First-principles data

yttrium gallium scandium nitride YGa2Sc9N12 (C2/m, #12) by DFT-PBE => mean distance from Y to its 6 nearest neighbours 2.325 Å, mean distance from Ga to its 6 nearest neighbours 2.250 Å
potassium tin oxide KSnO3 (P4mm, #99) by DFT-r2SCAN => formation energy -1.34 eV/atom